DFT results

According to PBEsol, As3BiIn4 (P-43m) has a minimum optical phonon frequency ω_min at the Γ point (imaginary modes negative) of 35.43 1/cm.